- tetragonal Rh4PdAl5 (P4/mmm, no. 123), point defect v(Rh)^{×} (site 1 of 2), 40-atom host supercell: DFT (r2SCAN) mean outward relaxation of the nearest neighbours around the defect -0.072 angstrom, maximum host-atom displacement 0.074 angstrom
- hexagonal Lu5Tl3 (P63/mcm, no. 193), point defect v(Tl)^{×}, 32-atom host supercell: DFT (r2SCAN) mean outward relaxation of the nearest neighbours around the defect 0.012 angstrom, maximum host-atom displacement 0.124 angstrom